DFT results

With rev-vdW-DF2//r2SCAN+rVV10, we obtain for the reaction H(g) → H(surface) on restructured bare (0001) surface of β-Si₃N₄ following adsorption of 9.3 hydrogen atoms per square nanometer (1.50 nm² cell) (remark: not checked against measurements; a rebuilt layer, which a real surface needn't reach; its edge-sharing tetrahedra may be unusually reactive) a mean ΔE_rxn from zero up to this coverage of -3.59 eV.

Calculations on an O atom (neighbours Ga at 1.78 Å (which has 3 O), Ga at 1.88 Å (5 O), Ga at 2.01 Å (5 O); 2.45 Å from the defect) at an O vacancy holding one H (charge +1; as H on metal; the missing O was bonded to 2 Ga; nearest metals Ga at 1.8 Å, Ga at 2.0 Å, Ga at 2.7 Å, In at 3.3 Å and In at 3.6 Å) in amorphous In-Ga oxide (In:Ga = 1:2) with HSE06 ΔSCF on r2SCAN geometries (remark: not checked against measurements; a learned potential made the glass; without the cell's charged background, about 0.2 eV higher per unit of positive charge) yield an O 1s binding energy relative to the average for oxygen in the defect-free film of 0.22 eV.

With LDA, we obtain for antipolar orthorhombic (Pbca) Hf0.5Zr0.5O2 with Sn on 6.25% of the cation sites (clamped to the polar phase's (001) plane at 0% biaxial strain, in its own lowest orientation, one quasi-random Hf15Zr15Sn2O64 cell) (remark: not checked against measurements) an energy above the polar Pca2_1 film of -14.4 meV per formula unit.

Calculations on a C atom (in C6H16NSi; bonded to H, 2 C and N; one of 2 alike) of reacted SiH3(NiPr2) (split into C6H16NSi (on Al and N) and H (on Al)) on bare AlN(10-10) (coverage 1.08 per nm²) with r2SCAN ΔSCF on r2SCAN+rVV10 geometries (remark: its lab check passed, but had no case like this; other products may be lower) yield a C 1s binding energy (referenced to the vacuum level of the adsorbate-free surface, calibrated to one measured line) of 291.63 eV.

Calculations on a free-standing 6-cation-layer (0001) slab of hexagonal P-3m1 La₂O₃ (indexed on a 3.9 × 3.9 × 6.1 Å cell, 2×2 cell, bare, doped with 1 Si for La and 1 N for O per 53 Å² cell, dopants in the second cation layer) with LDA on r2SCAN+rVV10 geometries (remark: not checked against measurements) yield a solution energy (taking up α-cristobalite and NH3 and giving off hexagonal La2O3 and H2O) of 3.277 eV per Si and a change in the vacuum level difference across the slab relative to the undoped slab (surface closer to the dopants minus surface farther away) of 0.36 eV.

Calculations on S at the (20-21)[1-210] symmetric tilt grain boundary in hcp Ru (substituting for Ru, 1.39 solute atoms per nm²) with PBEsol + Landauer transport (remark: the same calculation in r2SCAN missed its lab check on pure metals' clean boundaries; may not be converged) yield a solute-induced increase in specific grain boundary resistance of 0.058 fΩ m², a resistance-area product of 0.530 fΩ m², a mean electron reflection probability of 44.2 % and a G/A (Landauer) of 0.8343 ×10¹⁵ S/m².

Calculations on the Ru-N pair (Ru on Mo's site and interstitial N) in Mo (Im-3m) (108-site supercell) with r2SCAN (remark: not checked against measurements; the interaction reaches far, so further shells and periodic images may matter; only an order of magnitude, with no vibrational entropy) yield an equilibrium log₁₀[c_pair/(c_1 c_2)] in dilute solution at 100 °C (c_1 and c_2 for unpaired atoms, all concentrations per host atom) of 3.7 and an equilibrium log₁₀[c_pair/(c_1 c_2)] in dilute solution at 400 °C (c_1 and c_2 for unpaired atoms, all concentrations per host atom) of 2.4.

Calculations on S substituting for Cu at the Σ9 (221)[1-10] symmetric tilt grain boundary in fcc Cu (one S atom per 0.39 nm² of boundary, pulled along its normal at 0 K with the lateral lattice held, 80-site bicrystal 5.1 Å across at its narrowest with boundaries 12 Å apart, strain counted from the clean bicrystal's length, tension positive) with r2SCAN yield a normal stress σ_n (ε = 18%) of 10.8 GPa.

With RPBE//rev-vdW-DF2, we obtain for IrH(PF₃)₄(ads) → Ir(PF₃)₄(ads) + H(ads) on Ir(111) at a NH precoverage of 5.6 nm⁻² (1.61 nm² cell) (remark: the layer has a lower arrangement that the search missed; the search may have missed a lower arrangement of the layer) a transition-state energy relative to the gas-phase reactant of 1.16 eV.

With r2SCAN on r2SCAN+rVV10 geometries, we obtain for an O atom (in C4O4W; bonded to C) of the adsorbed product of the step W(CO)5* → W(CO)4* + CO* (earlier: W(CO)6 dissociates at its bond to CO) on Ta(110) (clean surface) (coverage 0.81 per nm²) (remark: the product may have lower forms) a Bader atomic charge q(O) in the electronic ground state of -1.12 e.

With RPBE, we obtain for W on the Ru site at the coincidence interface between RuAl(110) and Ta-terminated TaN(0001) in the WC structure (one solute atom per 1.51 nm², matched at 6:10 surface cells, rotated by 24.7°, TaN strained by 1.6% and -0.5%) (remark: not checked against measurements; an idealized interface, with no sites tried inside the TaN) a minimum segregation energy over all sites, relative to a substitutional site in bulk RuAl (negative if bound) of -0.07 eV.

Calculations on the reaction Ge2H6(g) → GeH3* + GeH3* (dissociative adsorption) at the two atoms of one dimer (bare Si and bare Si) on otherwise hydrogen-covered Si₀.₇₅Ge₀.₂₅(001)-(2×1) surface (2.41 nm² cell) with HSE06-D3(BJ)//r2SCAN+rVV10 with a ωB97M-V cluster correction (remark: not checked against measurements; one random arrangement of the alloy) yield an adsorption energy of the reactant before it reacts (negative values mean binding) of -0.63 eV.